Compound & System & Theory & Remark & Result \\
\hline
non-crystalline HfO2 with 6.7 surface OH groups per square nanometer & reaction O-[C3H9Si]* + HfI4 → O-HfI3* + [C3H9Si]I at a full inhibitor layer of (dimethylamino)trimethylsilane (bound by SiMe3(NMe2) + H* → SiC3H9* + C2H7N; 2.5 per nm²), less one molecule per cell,, 1.19 nm² cell, gas at 10 Pa & transition-state theory on ωB97M-V//r2SCAN+rVV10 & not checked against measurements; one patch of a glass that a learned potential made; with estimated vibrations & log10 of the net rate per site in s⁻¹, ignoring competing reactions (150 °C) -6.0; log10 of the net rate per site in s⁻¹, ignoring competing reactions (250 °C) -2.4; log10 of the net rate per site in s⁻¹, ignoring competing reactions (350 °C) -0.8 \\
amorphous oxide with a metal composition of In:Ga:Zn = 5:1:3 & O atom (bonded to 2 In and 2 Zn; 3.10 Å from the defect) (the higher in shift of 2 such) at an O vacancy (charge 0; the missing O was bonded to 3 In and 1 Zn; nearest metals Zn at 1.6 Å, In at 2.0 Å, In at 2.2 Å, In at 2.4 Å and In at 3.6 Å) & DFT-r2SCAN & not checked against measurements; a learned potential made the glass; it may ionize in a larger cell; with the core hole its sign may differ & initial-state O 1s binding-energy shift (relative to its element's mean in the defect-free film) 0.24 eV; initial-state O 1s binding-energy shift (relative to the same atom without the defect) 0.00 eV \\
MoO2Cl···CH3Cl product complex formed by gas-phase abstraction from MoO2Cl2 by CH3 & doublet & PBE0-D3(BJ)//ωB97X-D3(BJ) & not checked against measurements & enthalpy at 298 K relative to the separated reactants -2.0 kJ/mol \\
Mo(N(CH3)2)2* → Mo(N(CH3)2)* + N(CH3)2* on the Mo(111) surface & - & RPBE//rev-vdW-DF2 & this method puts whole depositions too far uphill & reaction energy (each species adsorbed separately) 0.20 eV \\